tetragonal InB₃N₂Sb₂ in P-4m2 / DFT-r2SCAN / wavenumber of the lowest-lying optical phonon at the Brillouin zone centre (negative if imaginary) -570.5 cm^-1
rhombohedral Sn₄MgSe₅ in R-3m, (0001) biaxial strain, ε = +0.5% / PET-OMat-S (machine-learned potential) / wavenumber of the lowest-lying optical phonon at the Brillouin zone centre (negative if imaginary) 21.48 cm^-1
RhIr2Mg3 in P4/mmm, on the lattice of RhNi2Mg3 / DFT-r2SCAN / wavenumber of the lowest-lying optical phonon at the Brillouin zone centre (negative if imaginary) 98.60 cm^-1
monoclinic ZnCdMgS₃ in Cm / DFT-PBEsol / wavenumber of the lowest-lying optical phonon at the Brillouin zone centre (negative if imaginary) 64.28 cm^-1 / orientationally averaged electronic relative permittivity εr,∞ 5.404 / average lattice thermal conductivity at 300 K 9.501 W m-1 K-1 / mean κ_lat of the monoisotopic crystal at T = 300 K 9.767 W m-1 K-1 / direction-averaged n(0) 2.325